RPBE ΔSCF on r2SCAN+rVV10 geometries predicts that a surface Mo atom (bonded to 10 Mo, and to N of the adsorbate; 0.1 Å above the adsorbate-free surface's top heavy atom) beside intact adsorbed NF3 on bare Mo(110) slab (at a coverage of 0.89/nm²) (remark: its lab check passed, but had no case like this; at best metastable, as a reacted form is lower) has a binding energy of the Mo 3d5/2 photoemission line (zero at the Fermi level, calibrated using one measured line) of 227.67 eV and a Mo 3d5/2 chemical shift referenced to the substrate's own Mo 3d5/2 line of -0.22 eV.